crystal	space group	method	volume [Å³/atom]
RuCoAl2	P4/mmm, tetragonal	GGA-PBEsol	12.3